## tetragonal SrTiO3(001) (SrO termination), clean at the outset, carrying 5.0 adsorbed HF per nm², A = 1.21 nm² per surface cell
r2SCAN+rVV10 results
remark: a rebuilt layer, which a real surface needn't reach; from a provisional projection
mean ICOHP of the intact back bonds to Sr, Ti before the modification (surface O bonded to 1 H of the added atoms): -2.13 eV
mean ICOHP of the intact back bonds to Sr, Ti after the modification (surface O bonded to 1 H of the added atoms): -1.41 eV